DFT results

compound  space group  system  theory  electron affinity [eV]
CaF2  Fm-3m  (311) surface, 11.4 Å film  r²SCAN  1.08